{"formula": "Ca3LaSr2Te6", "sg": "#12", "xc": "r²SCAN", "density of states within about 0.4 eV of the Fermi level [states/eV per atom]": 0.294}